DFT results

We ran r²SCAN+rVV10 on lanthanum- and silicon-doped Pca2_1 HfO2 with the two dopants on 12.5% and 6.25% of the cation sites respectively and 3.12% of the O sites vacant for charge compensation (cell and ions relaxed to zero stress, single Hf26La4Si2O62 SQS cell, single-domain state, 1 along the long axis, 3 along P measured from the fluorite phase) (remark: not checked against measurements) and found that its elastic modulus C44 is 45 GPa, its elastic modulus C55 is 47 GPa and its elastic modulus C66 is 87 GPa. When Ca/Mo co-substituted Pca2₁ HfO2 (Ca on 3.12% of cation sites, Mo on 3.12% of cation sites) (cell and ions relaxed to zero stress, single Hf30CaMoO64 SQS cell, single-domain state, 1 along the long axis, 3 along P measured from the fluorite phase) is calculated with r2SCAN (remark: not checked against measurements), the elastic modulus C44 is 91 GPa, the elastic modulus C55 is 84 GPa and the elastic modulus C66 is 127 GPa. When Sc/P co-substituted Pca2₁ Hf0.5Zr0.5O2 (Sc on 6.25% of cation sites, P on 6.25% of cation sites) (cell and ions relaxed to zero stress, single Hf14Zr14Sc2P2O64 SQS cell, single-domain state, 1 along the long axis, 3 along P measured from the fluorite phase) is calculated with PBEsol (remark: not checked against measurements; linear only in small strains), the elastic modulus C44 is 77 GPa, the elastic modulus C55 is 67 GPa and the elastic modulus C66 is 101 GPa. When Sr/Mo co-substituted Pca2₁ HfO2 (Sr on 3.12% of cation sites, Mo on 3.12% of cation sites) (cell and ions relaxed to zero stress, single Hf30SrMoO64 SQS cell, single-domain state, 1 along the long axis, 3 along P measured from the fluorite phase) is calculated with PBEsol (remark: not checked against measurements), the elastic modulus C44 is 85 GPa, the elastic modulus C55 is 83 GPa and the elastic modulus C66 is 123 GPa. When Pca2₁ Hf0.5Zr0.5O2 with 12.5% Ta on cation sites and 6.25% N on anion sites (cell and ions relaxed to zero stress, single Hf14Zr14Ta4O60N4 SQS cell, single-domain state, 1 along the long axis, 3 along P measured from the fluorite phase) is calculated with LDA (remark: not checked against measurements), the elastic modulus C44 is 91 GPa, the elastic modulus C55 is 98 GPa and the elastic modulus C66 is 138 GPa. We ran PBEsol on Y/V co-substituted Pca2₁ HfO2 (Y on 6.25% of cation sites, V on 6.25% of cation sites) (cell and ions relaxed to zero stress, single Hf28Y2V2O64 SQS cell, single-domain state, 1 along the long axis, 3 along P measured from the fluorite phase) (remark: not checked against measurements) and found that its elastic modulus C44 is 77 GPa, its elastic modulus C55 is 67 GPa and its elastic modulus C66 is 95 GPa. When Sr/Nb co-substituted Pca2₁ HfO2 (Sr on 3.12% of cation sites, Nb on 6.25% of cation sites) (cell and ions relaxed to zero stress, single Hf29Nb2SrO64 SQS cell, single-domain state, 1 along the long axis, 3 along P measured from the fluorite phase) is calculated with LDA (remark: not checked against measurements), the elastic modulus C44 is 92 GPa, the elastic modulus C55 is 97 GPa and the elastic modulus C66 is 138 GPa. We ran HSE06 on polar orthorhombic (Pca21) ZrO2 with La on 3.12% of the cation sites, Sc on 3.12% of the cation sites and compensating vacancies on 1.56% of the O sites (stress-free, one quasi-random Zr30LaScO63 cell, single domain, axis 1 the long one and 3 along the polarization as counted from fluorite) (remark: not checked against measurements) and found that its elastic modulus C44 is 84 GPa, its elastic modulus C55 is 74 GPa and its elastic modulus C66 is 108 GPa. When Sr/Nb co-substituted Pca2₁ Hf0.5Zr0.5O2 (Sr on 6.25% of cation sites, Nb on 12.5% of cation sites) (cell and ions relaxed to zero stress, single Hf13Zr13Nb4Sr2O64 SQS cell, single-domain state, 1 along the long axis, 3 along P measured from the fluorite phase) is calculated with LDA (remark: not checked against measurements), the elastic modulus C44 is 78 GPa, the elastic modulus C55 is 79 GPa and the elastic modulus C66 is 111 GPa. We ran r2SCAN on Ca/Nb co-substituted Pca2₁ ZrO2 (Ca on 6.25% of cation sites, Nb on 12.5% of cation sites) (cell and ions relaxed to zero stress, single Zr26Nb4Ca2O64 SQS cell, single-domain state, 1 along the long axis, 3 along P measured from the fluorite phase) (remark: not checked against measurements) and found that its elastic modulus C44 is 76 GPa, its elastic modulus C55 is 69 GPa and its elastic modulus C66 is 105 GPa. We ran LDA on HfO2 (polar orthorhombic Pca2₁) doped with Ba on 6.25% of the cation sublattice and charge-balanced by vacancies on 3.12% of O sites (coherently strained (111) film, 0% biaxial, disorder represented by one Hf30Ba2O62 quasirandom cell, single ferroelectric domain, 1-axis long, 3-axis parallel to the fluorite-referenced polarization) (remark: not checked against measurements) and found that its elastic modulus C44 is 91 GPa, its elastic modulus C55 is 87 GPa and its elastic modulus C66 is 114 GPa. We ran r²SCAN+rVV10 on Hf0.5Zr0.5O2 (polar orthorhombic Pca2₁) doped with Pr on 12.5% of the cation sublattice and charge-balanced by vacancies on 3.12% of O sites (cell and ions relaxed to zero stress, single Hf14Zr14Pr4O62 SQS cell, single-domain state, 1 along the long axis, 3 along P measured from the fluorite phase) (remark: not checked against measurements) and found that its elastic modulus C44 is 75 GPa, its elastic modulus C55 is 60 GPa and its elastic modulus C66 is 96 GPa. We ran HSE06 on Hf0.5Zr0.5O2 (polar orthorhombic Pca2₁) doped with Tb on 6.25% of the cation sublattice and charge-balanced by vacancies on 1.56% of O sites (cell and ions relaxed to zero stress, single Hf15Zr15Tb2O63 SQS cell, single-domain state, 1 along the long axis, 3 along P measured from the fluorite phase) (remark: not checked against measurements) and found that its elastic modulus C44 is 88 GPa, its elastic modulus C55 is 75 GPa and its elastic modulus C66 is 113 GPa. We ran LDA on Pca2₁ Hf0.5Zr0.5O2 with 6.25% Al on cation sites and 3.12% Cl on anion sites (cell and ions relaxed to zero stress, single Hf15Zr15Al2O62Cl2 SQS cell, single-domain state, 1 along the long axis, 3 along P measured from the fluorite phase) (remark: not checked against measurements) and found that its elastic modulus C44 is 87 GPa, its elastic modulus C55 is 77 GPa and its elastic modulus C66 is 117 GPa. When Mg/Mo co-substituted Pca2₁ HfO2 (Mg on 6.25% of cation sites, Mo on 6.25% of cation sites) (cell and ions relaxed to zero stress, single Hf28Mg2Mo2O64 SQS cell, single-domain state, 1 along the long axis, 3 along P measured from the fluorite phase) is calculated with PBEsol (remark: not checked against measurements), the elastic modulus C44 is 82 GPa, the elastic modulus C55 is 79 GPa and the elastic modulus C66 is 116 GPa. When Al/P co-substituted Pca2₁ HfO2 (Al on 3.12% of cation sites, P on 3.12% of cation sites) (cell and ions relaxed to zero stress, single Hf30AlPO64 SQS cell, single-domain state, 1 along the long axis, 3 along P measured from the fluorite phase) is calculated with r²SCAN+rVV10 (remark: not checked against measurements; a more distorted form of the stress-free polar phase is lower), the elastic modulus C44 is 85 GPa, the elastic modulus C55 is 78 GPa and the elastic modulus C66 is 117 GPa. We ran r²SCAN+rVV10 on HfO2 (polar orthorhombic Pca2₁) doped with Eu on 18.8% of the cation sublattice and charge-balanced by vacancies on 4.69% of O sites (cell and ions relaxed to zero stress, single Hf26Eu6O61 SQS cell, single-domain state, 1 along the long axis, 3 along P measured from the fluorite phase) (remark: not checked against measurements; the polar phase is strongly distorted; a more distorted form of the stress-free polar phase is lower) and found that its elastic modulus C44 is 70 GPa, its elastic modulus C55 is 62 GPa and its elastic modulus C66 is 70 GPa.